- P-6m2 WN(0001) on P-3m1 Ag2BaS2(0001), fit 2: r²SCAN+rVV10 with HSE06 band edges (remark: this method failed a lab check: a barrier's change between two metals on one substrate) electron Schottky barrier 0.173 eV, hole Schottky barrier 1.81 eV
- WC-type ZrTe(10-11)/monoclinic ZnSiO3(010): r²SCAN+rVV10 with HSE06 band edges (remark: this method failed a lab check: a barrier's change between two metals on one substrate) electron Schottky barrier 0.356 eV, hole Schottky barrier 5.19 eV
- α-Al(100)/tetragonal K2HgO2(110): r²SCAN+rVV10 with HSE06 band edges (remark: this method failed a lab check: a barrier's change between two metals on one substrate) electron Schottky barrier 1.03 eV, hole Schottky barrier 2.26 eV
- tetragonal TaP(103)/cubic CaF2(111): r²SCAN+rVV10 with HSE06 band edges (remark: this method failed a lab check: a barrier's change between two metals on one substrate) electron Schottky barrier 3.48 eV, hole Schottky barrier 6.02 eV
- A15 Nb3Au(110)/cubic ScNiBi(110): r²SCAN+rVV10 with HSE06 band edges (remark: this method failed a lab check: a barrier's change between two metals on one substrate) electron Schottky barrier 0.253 eV, hole Schottky barrier -0.0485 eV
- P6/mmm TaB2(10-12) on Pbcm PbO(100), fit 2: r²SCAN+rVV10 with HSE06 band edges (remark: this method failed a lab check: a barrier's change between two metals on one substrate) electron Schottky barrier 0.235 eV, hole Schottky barrier 2.66 eV
- rutile-type IrO2(110)/post-perovskite CaPtO3(011): r²SCAN+rVV10 with HSE06 band edges (remark: this method failed a lab check: a barrier's change between two metals on one substrate) electron Schottky barrier 2.20 eV, hole Schottky barrier 0.911 eV
- tetragonal WSi2(101)/pyrochlore-type La2Zr2O7(110): r²SCAN+rVV10 with HSE06 band edges (remark: this method failed a lab check: a barrier's change between two metals on one substrate) electron Schottky barrier 1.75 eV, hole Schottky barrier 3.79 eV